DFT results

DFT (PBEsol) gives CsLaGe2O6 in P4/mmm a N(E) within ~0.2 eV of E_F of 0.117 states/eV per atom.

optB88-vdW predicts that Ba2ZnAl in Imm2 (remark: doubtful: the k-mesh, or the interpolation on it, may be too coarse) has a N(E) within ~0.2 eV of E_F of 0.748 states/eV per atom and a mean magnitude of the group velocity on the Fermi surface of 3.661 10⁵ m/s.